Computed values

Task: estimate the r²SCAN+rVV10 result for non-crystalline Hf$_{0.54}$Zr$_{0.46}$O$_x$N$_y$ (N/(N+O) = 0.5) (remark: a learned potential made the glass).
Answer: average Hf Born effective charge Z* 4.91 e, average N Born effective charge Z* -3.43 e, average O Born effective charge Z* -2.79 e and average Zr Born effective charge Z* 5.01 e

Q: What does r2SCAN give for a-Al$_8$Co$_2$Cu$_{44}$Hf$_2$Zr$_{44}$ (remark: a learned potential made the glass)?
A: The c$_v$ (harmonic, 100 K) is 0.222 J g⁻¹ K⁻¹, the c$_v$ (harmonic, 150 K) is 0.273 J g⁻¹ K⁻¹, the c$_v$ (harmonic, 200 K) is 0.296 J g⁻¹ K⁻¹, the c$_v$ (harmonic, 250 K) is 0.308 J g⁻¹ K⁻¹, the c$_v$ (harmonic, 300 K) is 0.315 J g⁻¹ K⁻¹ and the c$_v$ (harmonic, 400 K) is 0.323 J g⁻¹ K⁻¹.

Task: estimate the HSE06 result for interstitial Co in amorphous Si3N4 (mean over sites) (remark: this method failed its lab check in oxides; a learned potential made the glass).
Answer: effective correlation energy U for charge state +1 1.36 eV

Task: estimate the HSE06 result for niobium incorporated on the scandium site in non-crystalline O$_{0.6}$Sc$_{0.4}$ (remark: this method missed its lab check; a learned potential made the glass).
Answer: 1σ site-to-site variation in the vertical trap level above E$_V$, charge state change +2 to +1 0.14 eV, 1σ site-to-site variation in the vertical trap level above E$_V$, charge state change +1 to +2 0.10 eV, 1σ site-to-site variation in the vertical trap level above E$_V$, charge state change +1 to 0 0.07 eV and 1σ site-to-site variation in the vertical trap level above E$_V$, charge state change 0 to +1 0.19 eV